Compound	Case	Functional	Result
step RhCl(PF3)2* + Al* → Rh(PF3)2* + AlCl* on Rh(211) with a preadsorbed Al coverage of 5.6 nm⁻²	supercell area of 1.78 nm²	rev-vdW-DF2	breaking Rh-Cl bond distance at the TS 2.81 Å; forming Cl-Al bond distance at the TS 3.30 Å; ν‡ (magnitude of the imaginary frequency, fixed slab) 22 1/cm; net QTAIM charge on the adsorbate in the transition state -0.15 e; zero-point energy correction to the forward activation energy -0.01 eV
dissociation of adsorbed RhCl(CO)2 into adsorbed Rh(CO)2 and Cl on CH3CH(CH2)CH3-precovered Al/Rh-terminated RhAl(110) (3.0 CH3CH(CH2)CH3/nm²)	supercell area of 1.01 nm²	rev-vdW-DF2	breaking Rh-Cl bond distance at the TS 2.99 Å; ν‡ (magnitude of the imaginary frequency, fixed slab) 33 1/cm; net QTAIM charge on the adsorbate in the transition state -1.49 e; zero-point energy correction to the forward activation energy -0.03 eV